Computed values

With a mean-field microkinetic model on rev-vdW-DF2 (worse than guessing on published processes), we obtain for three-step thermal ALD of Mo on the Mo(110) surface with sequential MoF6, CH3CH2I and H2 exposures (doses: 10 Pa for 2 s then 100 Pa for 10 s then 100 Pa for 10 s, with 5 s purges) (remark: this model missed its lab check; by-products leave only because the model's crowding weakens their binding; self-limited growth) a net Mo growth per cycle at 300 °C of 1.1 atoms/nm² and a net Mo growth per cycle at 400 °C of 2.4 atoms/nm².